Simulation summary

## Ca3Ag8BeV16O48 (P1), (100) face
r²SCAN results
surface formation energy: 0.59 J/m2